- InBeRbBr4 (space group P2_1/m, monoclinic): r2SCAN+rVV10 electron DOS effective mass 1.5 mₑ, effective density of states in the conduction band at 300 K 4.7e+19 cm^-3, gap to the next-higher conduction band 0.26 eV, hole effective mass m_p* 1.6 mₑ, m_h* (DOS) 3.8 mₑ, N_V (300 K) 1.9e+20 cm^-3
- Ta4PbO11 (space group R32, rhombohedral): r2SCAN meta-GGA elastic stiffness C11 232 GPa, elastic stiffness C12 212 GPa, elastic stiffness C13 105 GPa, elastic stiffness C33 344 GPa, elastic stiffness C44 97.8 GPa, elastic stiffness C14 -8.4 GPa
- PtCoV (space group Cmcm, orthorhombic): r2SCAN meta-GGA V 3d projected DOS at the Fermi level (states/eV per V atom) 1.16, Co 3d projected DOS at the Fermi level (states/eV per Co atom) 0.89, Pt 5d projected DOS at the Fermi level (states/eV per Pt atom) 0.36
- Zr3TaN2 (space group Cmcm): r2SCAN meta-GGA unscreened free-carrier plasma energy ħω_p 4.15 eV, unscreened plasma energy (minimum over polarisation directions) 3.31 eV, lowest-energy plasmon 17.86 eV, solar absorptance at zero transmittance 47 %, visible transmittance T_vis at a film thickness of 10 nm 27 %, energy width ΔE of the hyperbolic window 0.00 eV
- K2NiRhF6 (space group I4/mmm): r2SCAN+U E_hull 99 meV/atom, mass per unit volume 4.19 g/cm^3
- CuPd2Y (space group I4/mmm, tetragonal): r2SCAN meta-GGA unscreened free-carrier plasma energy ħω_p 5.09 eV, unscreened plasma energy (minimum over polarisation directions) 4.78 eV, lowest-energy plasmon 10.66 eV, interband absorption edge 0.41 eV, solar absorptance at zero transmittance 46 %, visible transmittance T_vis at a film thickness of 10 nm 26 %
- HgAg2SiSe3S (space group Cm, monoclinic): r2SCAN+rVV10 band center ε_4p − E_VBM of occupied Se states -3.03 eV, sulfur 3p occupation number per atom 4.8, band center ε_3p − E_VBM of occupied S states -3.34 eV
- IrRhCoTa (space group Pmmm, orthorhombic): r2SCAN meta-GGA elastic stiffness C44 208 GPa, elastic stiffness C55 175 GPa, elastic stiffness C66 182 GPa